Crystal; Space group; System; Method; Result
γ-Nb₄N₃; -; Ag_{Nb} (5-fold site), on 1 of 20 sublattice sites; HSE; N(E) within ~0.4 eV of EF 0.307 states/eV per atom
K₂MgSnS₄; I4̄2m, no. 121; -; GGA-PBEsol; compression modulus 27 GPa
Ru5Rh; R32; (10-10) surface, 5.4 Å film; r²SCAN; workfunction 4.5 eV
K2Na2HgAs2; R-3m; (11-20) surface, 8.0 Å film; r²SCAN; EA 2.4 eV